Computed values

According to scalar-relativistic PBE0, the P–In pair (neutral atoms, isolated) (lowest electronic state found, head-on collision, by centre-of-mass energy) (remark: not checked against measurements) has a minimum internuclear distance at a collision energy of 1000 eV of 0.556 Å and a minimum internuclear distance at a collision energy of 3000 eV of 0.377 Å.
According to HSE06-D3(BJ)//r²SCAN+rVV10, the reaction O-H* + Hf(NEtMe)4 → O-Hf(NEtMe)3* + HNEtMe (Hf(NEtMe)4 = tetrakis(ethylmethylamido)hafnium) at a full inhibitor layer of butanethiol (bound by BuSH + OH* → C4H9S* + H2O; 3.3 per nm²), less one molecule per cell, on amorphous HfO<sub>2</sub> surface bearing 6.7 OH groups per nm² (1.19 nm² cell) (remark: not checked against measurements; one patch of a glass that a learned potential made) has a ΔE<sub>TS</sub> (vs. separated reactants) of -1.03 eV, an E<sub>TS</sub> − E<sub>IS</sub>, with the adsorbed state as initial state (IS) of 0.22 eV, a transition-state destabilization by the inhibitor (positive if raised), inhibited minus uninhibited surface at their respective best sites of 1.16 eV, an adsorbed-product state energy with respect to the isolated reactants of -1.71 eV and a reaction energy between isolated reactants and isolated products of -1.57 eV.